DFT results

We ran DFT-HSE06 on Ca2Cu4SiGe (P-3m1) (remark: doubtful: it includes the strain energy of another functional's geometry) and found that its formation energy from the elements is -0.30 eV per atom.
We ran DFT (LDA) on InN (F-43m) and found that its formation energy from the elements is -0.17 eV per atom. Experiment gives InN (P63mc) a formation enthalpy of -4.2 kcal/mol (298 K).